First-principles data

Formula & Symmetry & Case & Functional & Result \\
\hline
CdGeO3 ilmenite (2-1-13) surface & - & - & r2SCAN & surface formation energy 0.97 J/m2 \\
Ti5Ga4 & P63/mcm & - & PBEsol & crystallographic density D_x 6.16 g/cm^3; formation energy ΔE_cp relative to the most competing phases 10 meV/atom; DOS at E_F 1.17 per eV per atom \\
monoclinic BaFSe & C2/m & - & r²SCAN+rVV10 & G-modulus 23 GPa; elastic modulus (E) 60 GPa \\
As2TeSe2 & P21/c & (010) surface & r2SCAN & ionization potential 5.43 eV \\